We ran r2SCAN + T-matrix on V on C's site in 4H-SiC [P63mc] (4H polytype, quasi-cubic (k) C site, neutral, 3 unpaired electrons, V relaxed off the site, like an interstitial beside a vacancy) (remark: not checked against measurements; leaves out scattering by the defect's spin or reorientation) and found that its frequency of the lowest phonon-scattering resonance, sharp or broad, determined from scattering phase shifts is 5.7 THz.

We ran r2SCAN + T-matrix on the point defect Si_In in InAs (charge +1) (remark: not checked against measurements; the defect's scattering is probably a little low; a charged defect's resonance can depend on the cell's size; the host's gap nearly or wholly closes in this functional) and found that its frequency of the lowest phonon-scattering resonance, sharp or broad, determined from scattering phase shifts is 2.5 THz.

We ran r2SCAN + T-matrix on the point defect As_O in c-In2O3 (charge +1, As relaxed off the site) (remark: not checked against measurements; the defect's scattering is probably a little low; a charged defect's resonance can depend on the cell's size) and found that its frequency of the lowest phonon-scattering resonance, sharp or broad, determined from scattering phase shifts is 2.1 THz.

When the point defect F_C in diamond (C) (charge +1) is calculated with r2SCAN + T-matrix (remark: not checked against measurements), the frequency of the lowest phonon-scattering resonance, sharp or broad, determined from scattering phase shifts is 9.0 THz.